Crystal  Symmetry  Case  Functional  Result
rhombohedral SrAu6Si (10-10)  R-3m  slab thickness = 9.7 Å  r²SCAN  nearest-neighbor distance averaged over all atoms 2.574 angstrom; film thickness (nucleus to nucleus) 8.634 angstrom; shortest nearest-neighbor distance 2.419 angstrom
TaW3  -  film, in (010) orientation,, ~9 Å slab cut parallel to {110} of the cubic parent structure, with Nb occupying the outermost Ta sites  GGA-PBEsol  nearest-neighbor distance averaged over all atoms 2.691 angstrom; thickness between the outermost atoms 6.807 angstrom; separation between a replacement atom and the closest atom in the rest of the thin film 2.743 angstrom
orthorhombic plutonium monosilicide (001)  Pnma  slab thickness = 5.6 Å  GGA-PBEsol  nearest-neighbor distance averaged over all atoms 2.643 angstrom; film thickness (nucleus to nucleus) 3.927 angstrom; shortest nearest-neighbor distance 2.393 angstrom
ZrAuCu  -  film, in (100) orientation,, approximately 8 Å thick, with Pt on the outermost Au sites  GGA-PBEsol  nearest-neighbor distance averaged over all atoms 2.680 angstrom; thickness between the outermost atoms 6.697 angstrom; separation between a replacement atom and the closest atom in the rest of the thin film 2.627 angstrom
Hf2RuAl3  P63/mmc  (10-10) surface, 9.0 Å film  r²SCAN  nearest-neighbor distance averaged over all atoms 2.710 angstrom; film thickness (nucleus to nucleus) 7.781 angstrom; shortest nearest-neighbor distance 2.553 angstrom
hexagonal TaSnSe2 (11-20)  P-6m2  slab thickness = 10.2 Å  r²SCAN  nearest-neighbor distance averaged over all atoms 2.646 angstrom; film thickness (nucleus to nucleus) 9.056 angstrom; shortest nearest-neighbor distance 2.447 angstrom
tetragonal BaIrRhSi2 (100)  I-4m2  slab thickness = 6.1 Å  r²SCAN  nearest-neighbor distance averaged over all atoms 2.549 angstrom; film thickness (nucleus to nucleus) 5.177 angstrom; shortest nearest-neighbor distance 2.276 angstrom
Ru3Al2B2  Cmmm  (100) surface, 6.0 Å film  r²SCAN  nearest-neighbor distance averaged over all atoms 2.176 angstrom; film thickness (nucleus to nucleus) 4.833 angstrom; shortest nearest-neighbor distance 1.773 angstrom
monoclinic ZrTiN (010)  C2/m  slab thickness = 7.9 Å  r²SCAN  nearest-neighbor distance averaged over all atoms 2.046 angstrom; film thickness (nucleus to nucleus) 6.261 angstrom; shortest nearest-neighbor distance 1.933 angstrom
Ga2SeS  Imm2  sheet, 2 layers  r2SCAN+D3(BJ)  nearest-neighbor distance averaged over all atoms 2.362 angstrom; thickness between the outermost atoms 12.80 angstrom; mean interlayer spacing ⟨d⟩ 7.971 angstrom
trigonal Ni2AgIn2 (11-20)  P3m1  slab thickness = 8.6 Å  r²SCAN  nearest-neighbor distance averaged over all atoms 2.568 angstrom; film thickness (nucleus to nucleus) 6.878 angstrom; shortest nearest-neighbor distance 2.506 angstrom
rhombohedral GaAlSe3 (11-20)  R3c  slab thickness = 12.9 Å  GGA-PBEsol  nearest-neighbor distance averaged over all atoms 2.439 angstrom; film thickness (nucleus to nucleus) 12.54 angstrom; shortest nearest-neighbor distance 2.344 angstrom
trigonal MgYAlGe2 (11-20)  P3m1  slab thickness = 6.4 Å  r²SCAN  nearest-neighbor distance averaged over all atoms 2.633 angstrom; film thickness (nucleus to nucleus) 4.857 angstrom; shortest nearest-neighbor distance 2.517 angstrom
monoclinic CuBi3O6 (110)  P2/m  slab thickness = 12.6 Å  HSE06  nearest-neighbor distance averaged over all atoms 2.010 angstrom; film thickness (nucleus to nucleus) 10.77 angstrom; shortest nearest-neighbor distance 1.799 angstrom
tetragonal MgNi2Ga (110)  P4/mmm  slab thickness = 4.1 Å  r²SCAN  nearest-neighbor distance averaged over all atoms 2.496 angstrom; film thickness (nucleus to nucleus) 2.644 angstrom; shortest nearest-neighbor distance 2.444 angstrom
Y2HfO5  Cmcm  (001) surface, 16.1 Å film  r²SCAN  nearest-neighbor distance averaged over all atoms 2.094 angstrom; film thickness (nucleus to nucleus) 14.26 angstrom; shortest nearest-neighbor distance 1.958 angstrom
FePd2Zn  -  film, in (110) orientation,, approximately 8 Å thick, with Ga on the outermost Zn sites  GGA-PBEsol  nearest-neighbor distance averaged over all atoms 2.539 angstrom; thickness between the outermost atoms 6.270 angstrom; separation between a replacement atom and the closest atom in the rest of the thin film 2.565 angstrom
rhombohedral Co2CuSn4 (10-11)  R-3m  slab thickness = 3.5 Å  r²SCAN  nearest-neighbor distance averaged over all atoms 2.489 angstrom; film thickness (nucleus to nucleus) 2.020 angstrom; shortest nearest-neighbor distance 2.457 angstrom
monoclinic FePt3Ga (010)  C2/c  slab thickness = 7.2 Å  r²SCAN  nearest-neighbor distance averaged over all atoms 2.584 angstrom; film thickness (nucleus to nucleus) 5.566 angstrom; shortest nearest-neighbor distance 2.544 angstrom
lithium oxide  -  film, in (311) orientation,, approximately 14 Å thick, with Cu on the outermost Li sites  GGA-PBEsol  nearest-neighbor distance averaged over all atoms 1.883 angstrom; thickness between the outermost atoms 14.81 angstrom; separation between a replacement atom and the closest atom in the rest of the thin film 1.795 angstrom
Mg8SiSn3  Pm-3m  (111) surface, 11.5 Å film  HSE06  nearest-neighbor distance averaged over all atoms 2.790 angstrom; film thickness (nucleus to nucleus) 9.131 angstrom; shortest nearest-neighbor distance 2.703 angstrom
rhombohedral MgCdHg2Te4 (11-20)  R3m  slab thickness = 11.5 Å  HSE06  nearest-neighbor distance averaged over all atoms 2.782 angstrom; film thickness (nucleus to nucleus) 9.725 angstrom; shortest nearest-neighbor distance 2.731 angstrom
orthorhombic BaMnN3 (100)  Cmcm  slab thickness = 4.2 Å  GGA-PBEsol  nearest-neighbor distance averaged over all atoms 1.704 angstrom; film thickness (nucleus to nucleus) 3.061 angstrom; shortest nearest-neighbor distance 1.207 angstrom
orthorhombic HgZn2SSe2 (010)  Imm2  slab thickness = 8.1 Å  HSE06  nearest-neighbor distance averaged over all atoms 2.402 angstrom; film thickness (nucleus to nucleus) 6.549 angstrom; shortest nearest-neighbor distance 2.319 angstrom
monoclinic zirconium dioxide (001)  C2/m  slab thickness = 13.0 Å  HSE06  nearest-neighbor distance averaged over all atoms 1.999 angstrom; film thickness (nucleus to nucleus) 11.97 angstrom; shortest nearest-neighbor distance 1.949 angstrom
hexagonal Hf6ZnSn2 (10-10)  P-62m  slab thickness = 6.6 Å  r²SCAN  nearest-neighbor distance averaged over all atoms 2.806 angstrom; film thickness (nucleus to nucleus) 4.734 angstrom; shortest nearest-neighbor distance 2.634 angstrom
tetragonal Ti2Ag3 (100)  P4/nmm  slab thickness = 6.7 Å  r²SCAN  nearest-neighbor distance averaged over all atoms 2.750 angstrom; film thickness (nucleus to nucleus) 5.234 angstrom; shortest nearest-neighbor distance 2.676 angstrom
orthorhombic HfNb2TiO8 (100)  Cmm2  slab thickness = 10.1 Å  r²SCAN  nearest-neighbor distance averaged over all atoms 1.946 angstrom; film thickness (nucleus to nucleus) 9.330 angstrom; shortest nearest-neighbor distance 1.816 angstrom
BaIn4Sb2  C2/m  (010) surface, 7.6 Å film  GGA-PBEsol  nearest-neighbor distance averaged over all atoms 2.993 angstrom; film thickness (nucleus to nucleus) 5.544 angstrom; shortest nearest-neighbor distance 2.841 angstrom
monoclinic Sr3Au2Ga4 (010)  C2/m  slab thickness = 6.7 Å  r²SCAN  nearest-neighbor distance averaged over all atoms 2.770 angstrom; film thickness (nucleus to nucleus) 5.918 angstrom; shortest nearest-neighbor distance 2.431 angstrom
orthorhombic V2HfMoO8 (100)  Cmm2  slab thickness = 9.8 Å  GGA-PBEsol  nearest-neighbor distance averaged over all atoms 1.877 angstrom; film thickness (nucleus to nucleus) 9.144 angstrom; shortest nearest-neighbor distance 1.694 angstrom
monoclinic PdNi2Ge2 (010)  Pm  slab thickness = 12.9 Å  r²SCAN  nearest-neighbor distance averaged over all atoms 2.380 angstrom; film thickness (nucleus to nucleus) 11.47 angstrom; shortest nearest-neighbor distance 2.327 angstrom